At the r2SCAN meta-GGA level, the (011) surface of CaPd9Hg2 in Fmmm shows an E$_{surf}$ of 1.14 J m⁻².

According to r²SCAN+rVV10, InNb$_8$Ta$_8$Se$_6$S in #25 has a magnetic moment of 0.00 μB/atom.

At the a learned potential, on a structure that the potential relaxed and DFT didn't level, Al$_2$Zr$_3$Si in #63 shows a mean atomic volume of the structure optimised with a machine-learned potential and not with DFT of 18.91 Å³ per atom, a MLFF formation energy E$_{form}$ of the MLFF-optimised structure without DFT re-optimisation of -0.667 eV per atom and a ΔE$_{MLIP}$ vs. competing phases (MLIP-relaxed, not DFT-relaxed) of 27 meV/atom.

At the r2SCAN meta-GGA level, Gd$_{16}$Si$_7$O$_{40}$As in #1 shows a heat of formation of -3.46 eV per atom.